Computed values

r2SCAN+rVV10 run on a free-standing (11-20) film of 10 cation layers cut from wurtzite (P63mc) GaN, in-plane lattice relaxed, with areas as cut, bare (remark: not checked against measurements; the k-mesh can miss a band edge) finished: ionisation energy (mean of both faces) = 6.11 eV, electron affinity (mean of both faces) = 3.95 eV, calculated band gap (counting any surface states) = 2.16 eV